Formula  Space group  System  Method  Remark  Result
LaY3B24  Pmmm  -  r²SCAN  -  ρ × λ (worst axis) 17.6 ×10⁻¹⁶ Ω m²
MgNiO3  Pnma, orthorhombic  -  HSE06  -  calculated VBM–CBM gap 1.11 eV
Sr2AuO2Cl  R-3m, rhombohedral  -  r²SCAN  -  energy above hull (E_hull) 0.0 meV/atom; cohesion energy 4.65 eV atom⁻¹; calculated density 5.49 g/cm³; energy of formation including the spin-orbit interaction -2.317 eV atom⁻¹
Mg3NiPd2Ga3  P-62m  -  r²SCAN  -  C11 160 GPa; C12 84.2 GPa; C13 81.3 GPa; C33 100 GPa; C44 56.5 GPa
Mg8RhBi2  C2/m, monoclinic  -  r²SCAN  metallic, and in good metals electrons carry most of the heat  Pugh's ratio B/G 4.19; P-wave velocity VP 3.40 km/s; shear sound velocity 1.45 km/s; mean acoustic wave velocity 1.64 km/s; Debye temperature θD 172 K; amorphous limit of the lattice thermal conductivity 0.44 W m-1 K-1
TiRhPdIn  F-43m, cubic  -  r²SCAN  -  unscreened intraband plasma energy 3.71 eV; energy of the lowest plasmon mode 12.81 eV; solar absorptance αs (opaque) 46 %; daylight transmission at 10 nm thickness 29 %; interband ε2 averaged over 800–2500 nm 32
La6NiSb2  P-62m, hexagonal  121Sb Mössbauer spectroscopy  r2SCAN+rVV10  -  Sb Mössbauer shift δ (w.r.t. InSb) 1.32 mm/s; signed quadrupole coupling constant (QCC) of Sb 0.88 mm/s; electric field gradient Vzz at Sb -2.01 ×10²¹ V/m²; η of the EFG at Sb 0.68
Fe5Co3  Cmmm, orthorhombic  -  r²SCAN  -  average net Bader charge per Fe atom 0.16 e; average net Bader charge per Co atom -0.26 e
LaMnGa3  Pm-3m, cubic  -  r2SCAN+SOC  -  local orbital moment on Mn for spin quantisation along the a axis 0.016 μB
ScMgPtAu  F-43m, cubic  -  r²SCAN  -  unscreened intraband plasma energy 7.10 eV; energy of the lowest plasmon mode 11.66 eV; plasmonic figure of merit −ε′/ε″ at 633 nm 1.8; solar absorptance αs (opaque) 26 %; daylight transmission at 10 nm thickness 54 %; interband ε2 averaged over 800–2500 nm 26
Y2O2Se  I4/mmm, tetragonal  -  HSE06  -  calculated VBM–CBM gap 2.96 eV
RbC3O3  C2/m, monoclinic  -  r²SCAN  -  first-neighbor distance r(C–O) 1.24 Å; first-neighbor distance r(Rb–O) 2.92 Å